{"compound": "fcc Ni(100) on top of A15 W(100)", "method": "r²SCAN+rVV10", "work of separation [J/m²]": 6.09, "shortest distance across [Å]": 2.38, "contact potential [eV]": -0.142}
{"compound": "Pm-3m Na3OCl(110) on I-42d CuInSe2(101)", "method": "r²SCAN+rVV10 with HSE06 band edges", "valence offset (film less substrate) [eV]": -0.830, "conduction offset (film less substrate) [eV]": 2.09}